Simulation summary

Task: estimate the HSE06 + spin-orbit coupling result for α-HgI2.
Answer: undoped conductivity over relaxation time (900 K) 8.1e-05 ×10¹⁸ per Ω m s

Task: estimate the r2SCAN + spin-orbit coupling result for Rb2Hg2PdCl8 (C2/m, monoclinic) (remark: The holes are so heavy that they may hop rather than move in bands, which the calculation assumes).
Answer: undoped conductivity over relaxation time (900 K) 9.9e-05 ×10¹⁸ per Ω m s

Task: estimate the r2SCAN + spin-orbit coupling result for Cd2TeSe (I-42d, tetragonal) (remark: The undoped crystal's own electrons and holes change the coefficient by 10 μV/K or more up to 10¹⁸ per cm³ at 900 K, and the second set's often at heavier doping and lower temperature too. Those values hang on the gap, and on giving electrons and holes the same relaxation time. r2SCAN usually makes a gap too narrow. HSE06 gives these bands a gap of 1.27 eV).
Answer: undoped conductivity over relaxation time (600 K) 0.00054 ×10¹⁸ per Ω m s and undoped conductivity over relaxation time (900 K) 0.019 ×10¹⁸ per Ω m s

Q: What does r2SCAN + spin-orbit coupling give for W3MoS8 (P-6m2, hexagonal) (remark: The undoped crystal's own electrons and holes change the coefficient by 10 μV/K or more up to 10¹⁸ per cm³ at 900 K, and the second set's often at heavier doping and lower temperature too. Those values hang on the gap, and on giving electrons and holes the same relaxation time. r2SCAN usually makes a gap too narrow)?
A: The undoped conductivity over relaxation time (600 K) is 0.00056 ×10¹⁸ per Ω m s and the undoped conductivity over relaxation time (900 K) is 0.021 ×10¹⁸ per Ω m s.

Q: What does HSE06 + spin-orbit coupling give for 6R-CaSi2 (R-3m, rhombohedral)?
A: The undoped conductivity over relaxation time (a, 300 K) is 160 ×10¹⁸ per Ω m s, the undoped conductivity over relaxation time (a, 600 K) is 150 ×10¹⁸ per Ω m s, the undoped conductivity over relaxation time (a, 900 K) is 150 ×10¹⁸ per Ω m s, the undoped conductivity over relaxation time (c, 300 K) is 110 ×10¹⁸ per Ω m s, the undoped conductivity over relaxation time (c, 600 K) is 110 ×10¹⁸ per Ω m s and the undoped conductivity over relaxation time (c, 900 K) is 110 ×10¹⁸ per Ω m s.

Q: What does r2SCAN + spin-orbit coupling give for Cu2MgSnTe4 (I-42m, tetragonal) (remark: The undoped crystal's own electrons and holes change the coefficient by 10 μV/K or more up to 10¹⁹ per cm³ at 600 K and up to 10²⁰ at 900 K, and the second set's often at heavier doping and lower temperature too. Those values, of which some even have their sign reversed, hang on the gap, and on giving electrons and holes the same relaxation time. r2SCAN usually makes a gap too narrow. HSE06 gives these bands a gap of 0.75 eV)?
A: The undoped conductivity over relaxation time (300 K) is 0.0099 ×10¹⁸ per Ω m s, the undoped conductivity over relaxation time (600 K) is 0.35 ×10¹⁸ per Ω m s and the undoped conductivity over relaxation time (900 K) is 1.5 ×10¹⁸ per Ω m s.

Q: What does r2SCAN + spin-orbit coupling give for ZnGaSnSb3 (Imm2, orthorhombic) (remark: The undoped crystal's own electrons and holes change the coefficient by 10 μV/K or more up to 10¹⁹ per cm³ at 300 K, up to 10²⁰ at 600 K and up to 10²⁰ at 900 K, and the second set's often at heavier doping and lower temperature too. Those values, of which some even have their sign reversed, hang on the gap, and on giving electrons and holes the same relaxation time. r2SCAN can close a real gap)?
A: The undoped conductivity over relaxation time (300 K) is 0.88 ×10¹⁸ per Ω m s, the undoped conductivity over relaxation time (600 K) is 3.5 ×10¹⁸ per Ω m s and the undoped conductivity over relaxation time (900 K) is 7.4 ×10¹⁸ per Ω m s.

Task: estimate the HSE06 + spin-orbit coupling result for skippenite (Bi2TeSe2) (R-3m, rhombohedral).
Answer: undoped conductivity over relaxation time (a, 300 K) 0.048 ×10¹⁸ per Ω m s, undoped conductivity over relaxation time (a, 600 K) 0.93 ×10¹⁸ per Ω m s, undoped conductivity over relaxation time (a, 900 K) 3.0 ×10¹⁸ per Ω m s, undoped conductivity over relaxation time (c, 300 K) 0.0057 ×10¹⁸ per Ω m s, undoped conductivity over relaxation time (c, 600 K) 0.12 ×10¹⁸ per Ω m s and undoped conductivity over relaxation time (c, 900 K) 0.46 ×10¹⁸ per Ω m s